| Formula | Space group | Functional | Result |
|---|---|---|---|
| Mg<sub>6</sub>CdS<sub>7</sub> | R3m, #160 | r²SCAN+rVV10 | ΔE<sub>f</sub> -1.57 eV per atom |
| CaGeSe<sub>2</sub> | Pm, #6 | optB86b-vdW | V/N 24.8 Å3/atom |